First-principles data

We ran r2SCAN+rVV10 on orthorhombic Pb3O3HCl in Pmc21 and found that its hole effective mass along [010] is 1.2 m₀, its effective mass of holes in the c direction is 3.9 m₀ and its hole effective mass along the a axis is 7.2 m₀.